{"formula": "ordered Hf0.5Zr0.5O2", "sg": "Pc", "case": "substitutional Co impurity at the Hf site, polar orthorhombic phase, Hf and Zr in alternate (001) planes, charge -1, spin 2, about C1 symmetry, nucleus: O with 2 Zr at 2.09 to 2.22 Å, 1 Co at 2.22 Å and 1 Hf at 2.23 Å, 2.22 Å from the atom with the most spin", "xc": "r2SCAN on HSE06 geometries", "C_Q(¹⁷O) [MHz]": -1.81, "Voronoi atomic spin population ρ [electrons]": 0.093}
{"formula": "otherwise H-saturated Ge(110)", "case": "reaction GeCl2(g) → GeCl2* (addition to dangling bonds; the Ge atom bridges the two sites) at two bonded surface atoms (bare Ge and bare Ge), 1.36 nm² simulation cell", "xc": "RPBE//r2SCAN+rVV10", "remark": "r2SCAN+rVV10 missed its lab check on barriers; a barrierless path may exist; a lower path may exist", "activation energy with respect to the adsorbed reactant [eV]": 0.19, "ΔE_TS with reactants at infinite separation as reference [eV]": 0.00, "activation energy of the reverse reaction [eV]": -0.01}
{"formula": "clean Si(111) surface in its 2×2 reconstruction with adatoms", "case": "gain peak (mostly the Si-H stretch of SiH bonded to three Si) in the infrared difference spectrum (after less before, reacting groups only, field normal to the surface, 20 cm-1 line width) of the step SiH2Cl2(g) → SiHCl2* + H* (at an adatom and the nearest rest atom (bare Si and bare Si)), slab model with a cell area of 1.5 nm²", "xc": "r2SCAN+rVV10", "remark": "the product may have lower forms", "vibrational frequency in the harmonic approximation [cm-1]": 2158}
{"formula": "amorphous In-Zn oxide (In:Zn = 5:1)", "case": "O atom (bonded to 4 In; 2.92 Å from the defect) at an O vacancy (charge +2; the missing O was bonded to 3 In; nearest metals In at 2.5 Å, In at 2.6 Å, In at 2.6 Å, In at 3.4 Å and In at 3.4 Å)", "xc": "DFT-r2SCAN", "remark": "not checked against measurements; a learned potential made the glass; without the cell's charged background, about 0.2 eV higher per unit of positive charge; with the core hole its sign may differ", "O 1s binding energy shift in the initial-state approximation, relative to the O mean in the pristine film [eV]": 0.22, "defect-induced initial-state shift in the O 1s binding energy of the same atom [eV]": 0.22}
{"formula": "fourth transition state in the aqueous cleavage of the Si-N bond of Si(NH2)3-NH2 (a cluster model of silicon nitride) by acid hydrolysis with H3O⁺", "case": "4 further explicit waters, etchant at 1 mol/L, associative path; at this point: Si-N breaks", "xc": "ωB97M-V/SMD//B3LYP-D4", "Wiberg bond index of the Si–N bond to the leaving group": 0.10, "IAO atomic charge at the Si centre [e]": 1.81, "intrinsic atomic orbital (IAO) charge of the departing nitrogen [e]": -0.86}
{"formula": "layered hexagonal (held flat) AlN with Mg on 16.7% of the cation sites and Ti on 16.7% of the cation sites", "case": "clamped to the wurtzite phase's (0001) plane at -2% biaxial strain, one quasi-random Al32Mg8Ti8N48 cell", "xc": "r2SCAN+rVV10", "mean q_B(Al) [e]": 2.52, "mean q_B(Mg) [e]": 1.69, "mean q_B(Ti) [e]": 2.03, "mean q_B(N) [e]": -2.30}
{"formula": "In-Ga-Zn oxide (amorphous, 10:1:1 metal atomic ratio)", "case": "O atom (bonded to 2 In and 1 Ga; 2.75 Å from the defect) at interstitial H (charge -1; as H on metal; nearest metals In at 1.7 Å, Zn at 2.2 Å, Ga at 3.0 Å, In at 3.1 Å and In at 3.5 Å)", "xc": "LAK on r2SCAN geometries", "remark": "such values missed their lab check; a learned potential made the glass; usually not the lowest form at this charge; includes a lasting rearrangement of the glass", "¹⁷O C_Q [MHz]": 4.63}
{"formula": "Si2CN4", "sg": "Aea2", "case": "substitutional Hf impurity at the C site", "xc": "DD-RSH-CAM", "remark": "spin-orbit coupling matters here, and is left out; less sure for a partly filled d or f shell", "(0/+) donor level above the valence band [eV]": 2.91, "donor ionization energy (0/+) [eV]": 4.55}
{"formula": "wurtzite AlN", "sg": "P63mc", "case": "Y on Al's site next to interstitial N, in its lowest form at each charge", "xc": "DFT-HSE06", "remark": "not checked against measurements", "(0/+) donor level above the valence band [eV]": 1.81, "d(E_T − E_V)/dp, +1/0 level [meV/GPa]": -6, "pressure derivative of the (+1/0) level depth below the conduction-band minimum [meV/GPa]": 50}
{"formula": "AlP (F-43m) at 6.25% C occupancy of the Al site (1.5×10²¹ C atoms per cm³)", "case": "periodic charge-neutral doping, pristine r2SCAN lattice constants, SOC not included", "xc": "TASK on r2SCAN geometries", "remark": "not checked against measurements", "energy shift of the top of the valence band on doping, with the cores of the host atoms lined up [eV]": 0.093, "spectral weight P_Km(k) of the valence band edge state [%]": 94, "C share of the VB edge [%]": 0.8, "valence band edge spin splitting (minority minus majority) [eV]": 0.034, "change in CBM energy due to doping, with the host atom cores as reference [eV]": -0.001, "Bloch spectral weight of the CB edge [%]": 91}
{"formula": "3C-SiC", "sg": "F-43m", "case": "P on Si's site next to a vacancy of Si, 3C polytype, charge 0, spin 3/2, about Cs symmetry, nucleus: Si with 4 C at 1.84 to 1.90 Å, 1.84 Å from the atom with the most spin, mean of 2 alike", "xc": "DD-PBE0 on HSE06 geometries", "Voronoi atomic spin population ρ [electrons]": 0.010}
{"formula": "bare bixbyite In2O3(111)", "case": "recoil ejection of O from the surface, θ = 25° from the outward normal, φ random over open azimuths, highest atom O with 3 O-In surface bonds, E_R = 7.03 eV, 1.78 nm² cell, T = 0 K, one trajectory", "xc": "r2SCAN molecular dynamics", "mag. moment on the O (atomic spheres, 7.05 fs) [μ_B]": 0.00, "mag. moment on the O (atomic spheres, 14.23 fs) [μ_B]": 0.00, "mag. moment on the O (atomic spheres, 25.15 fs) [μ_B]": 1.07, "mag. moment on the O (atomic spheres, 38.99 fs) [μ_B]": 1.24, "mag. moment on the O (atomic spheres, 58.45 fs) [μ_B]": 1.36}